Simulation summary

Compound & Symmetry & System & Method & Remark & Result \\
\hline
CaF$_{2}$ (calcium difluoride) & Fm$\bar{3}$m & Na$_{Ca}$-F$_{i}$ associate, charge 0, Cs symmetry, local vibrational mode: the 3rd highest of 3, an asymmetric Na-F-Ca stretch & DFT (r2SCAN) & the structure may be metastable in r2SCAN; the structure changed as it relaxed; less sure, as it changed much in a smaller cell; may lie within the host's longitudinal optical band & modal KE fraction (F neighbor, 1.76 Å from defect F) 0.15; modal KE fraction (F neighbor, 1.69 Å from defect F) 0.13; KE(defect F)/KE(mode) 0.09; mode KE fraction on one Ca (2.29 Å from defect F) 0.03 \\
GaN (gallium mononitride) & - & B$_{Ga}$-N$_{i}$ associate, charge +1, Cs symmetry, local vibrational mode: the 7th highest of 8, shared by the defect's B and N, in a phonon gap & DFT (r2SCAN) & - & KE(defect N)/KE(mode) 0.44; KE(defect B)/KE(mode) 0.13; squared amplitude of the normalised mass-weighted eigenvector on one N atom at a distance of 1.65 Å from the defect B 0.11; squared amplitude of the normalised mass-weighted eigenvector on one N atom at a distance of 1.60 Å from the defect B 0.04; squared amplitude of the normalised mass-weighted eigenvector on one N atom at a distance of 1.61 Å from the defect B 0.04; modal KE fraction (N neighbor, 1.27 Å from defect N) 0.03 \\
AlAs (aluminium arsenide) & - & Be$_{Al}$-O$_{As}$ associate, charge 0, C3v symmetry, local vibrational mode: the 7th highest of 7, 2-fold degenerate, in a phonon gap & DFT (r2SCAN) & - & fraction of the mode's kinetic energy on an Al atom 1.93 Å from the defect's O (largest fraction among 3 such atoms) 0.15; proportion of the vibrational mode's kinetic energy carried by an Al neighbour 1.93 Å away from the O of the defect (2nd greatest share of 3 such neighbours) 0.15; KE(Al)/KE(mode) for Al at 1.93 Å from defect O (3rd highest ratio of 3 such atoms) 0.15; KE(defect O)/KE(mode) 0.13; normalized kinetic energy distribution (KED) weight of the As atom contributing most to the mode out of 3 nearby 0.05; fraction of the mode's kinetic energy on a nearby As atom (2nd largest contribution among 3 such atoms) 0.05 \\
α-quartz GeO2 & P3121 & Si on Ge's site next to Si on Ge's site, charge 0, C1 symmetry, local vibrational mode: the 12th highest of 16, in a phonon gap & DFT (r2SCAN) & - & proportion of the vibrational mode's kinetic energy carried by an O neighbour 1.63 Å away from the Si of the defect (lesser share of 2 such neighbours) 0.03; squared amplitude of the normalized mass-weighted eigenvector on a Ge atom close to the defect 0.02 \\
4H-SiC & P63mc & Si on C's site next to a vacancy of C, 4H polytype, charge -1, C1 symmetry, local vibrational mode: the 2nd highest of 2, in a phonon gap & DFT (r2SCAN) & - & KE(defect Si)/KE(mode) 0.43; fractional contribution to the mode kinetic energy from one Si neighbor 2.17 Å from the defect's Si 0.24; fractional contribution to the mode kinetic energy from one Si neighbor 2.20 Å from the defect's Si 0.19; fractional contribution to the mode kinetic energy from one Si neighbor 2.16 Å from the defect's Si 0.02; tilt of the defect Si atom's oscillation direction away from the c-axis 81 degrees \\
zinc-blende SiGe & - & B$_{Ge}$-O$_{i}$ associate, an ordered alloy, charge -1, Cs symmetry, local vibrational mode: the highest of 11, shared by the defect's B and O & DFT (r2SCAN) & - & KE(defect O)/KE(mode) 0.71; KE(defect B)/KE(mode) 0.21; mode KE fraction on one Si (1.59 Å from defect O) 0.09; angle of the mode eigenvector to a ⟨111⟩ axis at the defect's oxygen atom 0 degrees \\
wurtzite beryllium monoxide & - & B$_{Be}$-F$_{O}$ associate, charge 0, C1 symmetry, local vibrational mode: the only one & DFT (r2SCAN) & may lie within the host's longitudinal optical band & KE(defect B)/KE(mode) 0.47; squared amplitude of the normalised mass-weighted eigenvector on one O atom at a distance of 1.46 Å from the defect B 0.22; mode KE fraction on one Be (1.95 Å from defect B) 0.04; mode KE fraction on one Be (1.87 Å from defect B) 0.04; squared amplitude of the normalised mass-weighted eigenvector on one O atom at a distance of 1.60 Å from the defect B 0.02; tilt of the defect B atom's oscillation direction away from the c-axis 69 degrees \\
hexagonal La2O3 & P-3m1 & Y on La's site next to interstitial O, charge +2, at a 4-fold site of O, C1 symmetry, local vibrational mode: the 2nd highest of 2 & DFT (r2SCAN) & the structure may be metastable in r2SCAN & mode KE fraction on an O neighbour at 1.47 Å from the defect O (higher value of 2 such neighbours) 0.32; E$_{kin}$(atom)/E$_{kin}$(mode) for the other of the two O atoms in the defect 0.30; fractional contribution of one of the defect's two oxygen atoms to the kinetic energy of the mode 0.20; mode KE fraction on an O neighbour at 1.47 Å from the defect O (lower value of 2 such neighbours) 0.18; vibration angle from the c-axis for the other defect O atom 43 degrees \\
MgO (magnesium monoxide) & - & Ti$_{Mg}$-H$_{i}$ associate, charge +1, C3v symmetry, local vibrational mode: the 2nd highest of 2, 2-fold degenerate & DFT (r2SCAN) & - & KE(defect H)/KE(mode) 0.96 \\
tungstenite (tungsten(IV) sulfide) & P6$_{3}$/mmc & v$_{W}$-H$_{i}$ associate, 2H polytype, at the measured lattice, charge -1, Cs symmetry, local vibrational mode: the highest of 3, mainly a stretch of S-H & DFT (r2SCAN) & the ground state's spin is unsure & KE(defect H)/KE(mode) 0.97; squared amplitude of the normalised mass-weighted eigenvector on one S atom at a distance of 1.35 Å from the defect H 0.03; tilt of the defect H atom's oscillation direction away from the c-axis 42 degrees \\
beta-trisilicon tetranitride & P6$_{3}$/m & Al$_{Si}$-v$_{N}$ associate, charge -1, Cs symmetry, local vibrational mode: the 2nd highest of 2, mostly of atoms other than the defect's Al, in a phonon gap & DFT (r2SCAN) & - & fractional contribution to the mode's kinetic energy from the larger contributor of 2 nitrogen atoms 1.88 Å from the defect's aluminum 0.45; normalized kinetic energy distribution (KED) weight of the Si atom contributing most to the mode out of 3 nearby 0.10; proportion of the vibrational mode's kinetic energy carried by an N neighbour 1.88 Å away from the Al of the defect (lesser share of 2 such neighbours) 0.09; fraction of the mode's kinetic energy on a nearby Si atom (2nd largest contribution among 3 such atoms) 0.08; KE(defect Al)/KE(mode) 0.04; squared amplitude of the normalised mass-weighted eigenvector on one N atom at a distance of 1.90 Å from the defect Al 0.03 \\
AlN (aluminium nitride) & - & B$_{Al}$-v$_{N}$ associate, charge +3, Cs symmetry, local vibrational mode: the highest of 2 & DFT (r2SCAN) & - & KE(defect B)/KE(mode) 0.58; fractional contribution to the mode's kinetic energy from the larger contributor of 2 nitrogen atoms 1.52 Å from the defect's boron 0.13; proportion of the vibrational mode's kinetic energy carried by an N neighbour 1.52 Å away from the B of the defect (lesser share of 2 such neighbours) 0.10; squared amplitude of the normalised mass-weighted eigenvector on one N atom at a distance of 1.54 Å from the defect B 0.02; tilt of the defect B atom's oscillation direction away from the c-axis 84 degrees \\
ZnTe (zinc telluride) & - & Cl$_{Te}$-P$_{Te}$ associate, charge 0, Cs symmetry, local vibrational mode: the 6th highest of 9, mostly of atoms other than the defect's P and Cl, in a phonon gap & DFT (r2SCAN) & - & kinetic energy fraction of the mode localized on the larger contributor of the 2 Zn neighbors at 2.33 Å from the defect P 0.09; squared amplitude of the normalized mass-weighted eigenvector on a Te atom close to the defect 0.09; mode KE fraction on one Zn (2.28 Å from defect P) 0.07; mode KE fraction on one Zn (2.34 Å from defect P) 0.06; squared amplitude of the normalised mass-weighted eigenvector on a Zn atom 2.33 Å from the defect P, smaller of 2 such values 0.05; KE(defect P)/KE(mode) 0.03 \\
alpha-Al2O3 & R-3c & C on O's site next to Si on Al's site, charge 0, C1 symmetry, local vibrational mode: the only one, mainly a stretch of Si-C & DFT (r2SCAN) & - & KE(defect C)/KE(mode) 0.78; KE(defect Si)/KE(mode) 0.13; squared amplitude of the normalised mass-weighted eigenvector on one Al atom at a distance of 1.92 Å from the defect C 0.02; tilt of the defect C atom's oscillation direction away from the c-axis 54 degrees \\
InP (indium monophosphide) & - & S$_{P}$-H$_{i}$ associate, charge 0, C3v symmetry, local vibrational mode: the 2nd highest of 4 found about its light atoms, a bend or wag of H across its bond to In, 2-fold degenerate & DFT (r2SCAN) & the structure may be metastable in r2SCAN & KE(defect H)/KE(mode) 0.97 \\
GaP (gallium monophosphide) & - & O$_{P}$ center, charge 0, C3v symmetry, local vibrational mode: the only one, 2-fold degenerate & DFT (r2SCAN) & may lie within the host's longitudinal optical band & KE(defect O)/KE(mode) 0.77; squared amplitude of the normalized mass-weighted eigenvector on a Ga atom 2.01 Å from the defect O, largest of 3 such values 0.02; mode KE fraction on one Ga at 2.01 Å from defect O (2nd highest of 3 values) 0.02; fraction of the mode's kinetic energy on a Ga atom 2.01 Å from the defect's O atom (3rd largest fraction among 3 such atoms) 0.02 \\
monoclinic zirconium(IV) oxide & P2$_{1}$/c & N$_{O}$-Sr$_{Zr}$ associate, charge +3, at a 3-fold site of O, C1 symmetry, local vibrational mode: the 2nd highest of 2, an asymmetric O-N-O stretch & DFT (r2SCAN) & - & KE(defect N)/KE(mode) 0.60; fractional contribution to the mode's kinetic energy from the larger contributor of 2 oxygen atoms 1.27 Å from the defect's nitrogen 0.29; proportion of the vibrational mode's kinetic energy carried by an O neighbour 1.27 Å away from the N of the defect (lesser share of 2 such neighbours) 0.10 \\
β-gallium sesquioxide & - & Li$_{Ga}$-N$_{O}$ associate, charge +2, at a 3-fold site of O and a 4-fold site of Ga, C1 symmetry, local vibrational mode: the 2nd highest of 3, an asymmetric O-N-O stretch & DFT (r2SCAN) & - & KE(defect N)/KE(mode) 0.63; squared amplitude of the normalised mass-weighted eigenvector on one O atom at a distance of 1.35 Å from the defect N 0.18; squared amplitude of the normalised mass-weighted eigenvector on one O atom at a distance of 1.34 Å from the defect N 0.12 \\
2H-tungsten(IV) selenide & - & O$_{Se}$-Ta$_{W}$ associate, 2H polytype, at the measured lattice, charge -1, Cs symmetry, local vibrational mode: the 2nd highest of 4 & DFT (r2SCAN) & - & KE(defect O)/KE(mode) 0.96; mode KE fraction on one W (2.07 Å from defect O) 0.02; tilt of the defect O atom's oscillation direction away from the c-axis 90 degrees \\
cubic Y2O3 & Ia-3 & Al on Y's site next to N on O's site, charge -1, C1 symmetry, local vibrational mode: the only one found about its light atoms & DFT (r2SCAN) & may lie within the host's longitudinal optical band & KE(defect N)/KE(mode) 0.21; fraction of the mode's kinetic energy on a nearby O atom (larger contribution of 2 such atoms) 0.19; fraction of the mode's kinetic energy on a nearby O atom (smaller contribution of 2 such atoms) 0.13; KE(defect Al)/KE(mode) 0.09; angle of the mode eigenvector to a ⟨111⟩ axis at the defect's nitrogen atom 5 degrees \\
HfO2 & Pca21 & F on O's site next to Si on Hf's site, charge +1, at a 3-fold site of O, C1 symmetry, local vibrational mode: the highest of 3 & DFT (r2SCAN) & - & KE(defect Si)/KE(mode) 0.44; squared amplitude of the normalised mass-weighted eigenvector on one O atom at a distance of 1.62 Å from the defect Si 0.36; squared amplitude of the normalised mass-weighted eigenvector on one O atom at a distance of 1.64 Å from the defect Si 0.14; squared amplitude of the normalised mass-weighted eigenvector on one O atom at a distance of 1.63 Å from the defect Si 0.02 \\
HfSiO4 & I41/amd & vacancy of O next to interstitial H, charge -2, C1 symmetry, local vibrational mode: the only one & DFT (r2SCAN) & - & KE(defect H)/KE(mode) 0.99; tilt of the defect H atom's oscillation direction away from the c-axis 75 degrees \\
zircon-type ZrSiO$_{4}$ & - & P$_{Si}$-H$_{i}$ associate, charge 0, Cs symmetry, local vibrational mode: the 4th highest of 5, in a phonon gap & DFT (r2SCAN) & - & KE(defect P)/KE(mode) 0.35; fractional contribution to the mode's kinetic energy from the larger contributor of 2 oxygen atoms 1.61 Å from the defect's phosphorus 0.18; proportion of the vibrational mode's kinetic energy carried by an O neighbour 1.61 Å away from the P of the defect (lesser share of 2 such neighbours) 0.17; KE(defect H)/KE(mode) 0.04; tilt of the defect P atom's oscillation direction away from the c-axis 90 degrees \\
ZnSe (zinc monoselenide) & - & N$_{Se}$-v$_{Se}$ associate, charge +1, Cs symmetry, local vibrational mode: the 4th highest of 4, mostly of atoms other than the defect's N & DFT (r2SCAN) & the structure may be metastable in r2SCAN & mode KE fraction on one Zn (1.91 Å from defect N) 0.22; kinetic energy fraction of the mode localized on the larger contributor of the 2 Zn neighbors at 1.97 Å from the defect N 0.17; squared amplitude of the normalised mass-weighted eigenvector on a Zn atom 1.97 Å from the defect N, smaller of 2 such values 0.17; mode KE fraction on one Zn (1.99 Å from defect N) 0.14 \\
zinc-blende CdTe & F-43m & F on Te's site, charge -1, C2v symmetry, local vibrational mode: the 2nd highest of 2 & DFT (r2SCAN) & may lie within the host's longitudinal optical band & KE(defect F)/KE(mode) 0.38; kinetic energy fraction of the mode localized on the larger contributor of the 2 Cd neighbors at 2.21 Å from the defect F 0.18; squared amplitude of the normalised mass-weighted eigenvector on a Cd atom 2.21 Å from the defect F, smaller of 2 such values 0.18; fraction of the mode's kinetic energy on a nearby Cd atom (larger contribution of 2 such atoms) 0.04; fraction of the mode's kinetic energy on a nearby Cd atom (smaller contribution of 2 such atoms) 0.04; angle of the mode eigenvector to a ⟨100⟩ axis at the defect's fluorine atom 1 degrees \\
diamond-cubic Ge & Fd-3m & Al on Ge's site next to N on Ge's site, at the measured lattice, charge 0, C3v symmetry, local vibrational mode: the 2nd highest of 4, 2-fold degenerate & DFT (r2SCAN) & - & KE(defect N)/KE(mode) 0.77; KE(defect Al)/KE(mode) 0.15 \\
rhombohedral perovskite lanthanum aluminium oxide & - & N$_{O}$-N$_{O}$ associate, charge +3, C1 symmetry, local vibrational mode: the only one, mainly a stretch of N-N & DFT (r2SCAN) & - & fractional contribution of one of the defect's two nitrogen atoms to the kinetic energy of the mode 0.52; E$_{kin}$(atom)/E$_{kin}$(mode) for the other of the two N atoms in the defect 0.48; vibration angle from the c-axis for one of the two defect N atoms 35 degrees \\